First-principles data

## cobalt disilicide in Fm-3m, Sn_i
PBEsol + defect scattering theory results
remark: not checked against measurements; may not be converged with the cell's size
residual resistivity in the dilute limit: 7.73 μΩ cm per at.%

## pentatungsten trisilicide in I4/mcm, Vac_Si, the 4a Si site
RPBE + defect scattering theory results
remark: not checked against measurements; spin-orbit coupling would change it
residual resistivity in the dilute limit (averaged over directions): 15.9 μΩ cm per at.%

## Al2Ca in Fd-3m, Vac_Ca
LAK + defect scattering theory results
remark: not checked against measurements
residual resistivity in the dilute limit: 5.07 μΩ cm per at.%

## trimolybdenum silicide in Pm-3n, Pt_Si
r²SCAN + defect scattering theory results
remark: not checked against measurements
residual resistivity in the dilute limit: 16.4 μΩ cm per at.%